Computed values

Cl at the asymmetric 61.9° grain boundary (1 -5 5)/(-7 -1 1) (Σ17) in fluorite CoSi2, lowest arrangement found, 3.96 solute atoms per nm² by PBEsol + Landauer transport (remark: the same calculation in r2SCAN missed its lab check on pure metals' clean boundaries; the solute changed the boundary's structure; a lower structure may exist; may not be converged) -> change in specific resistance relative to the clean grain boundary -0.42 fΩ m², areal resistance 2.44 fΩ m², average electron reflection coefficient, incident from the (1 5̄ 5) grain 66.3 %, average electron reflection coefficient, incident from the (7̄ 1̄ 1) grain 66.1 %, Landauer conductance divided by cross-sectional area 0.2716 ×10¹⁵ S/m²
(113) twin boundary in C54 TiSi₂ decorated with N interstitials, 2.79 solute atoms per nm², with a the shortest axis and c the longest by PBEsol + Landauer transport (remark: the same calculation in r2SCAN missed its lab check on pure metals' clean boundaries; may not be converged) -> change in specific resistance relative to the clean grain boundary 0.27 fΩ m², areal resistance 1.93 fΩ m², mean electron reflection probability 53.7 %, Landauer conductance divided by cross-sectional area 0.2779 ×10¹⁵ S/m²